Q: What does RPBE give for an isolated Al adatom at the A step of stepped Rh(111) (square microfacet) (remark: the same calculation in r2SCAN+rVV10 missed its lab check on metal adatoms)?
A: The adsorption energy at the step foot, relative to the free atom (negative = bound) is -5.031 eV.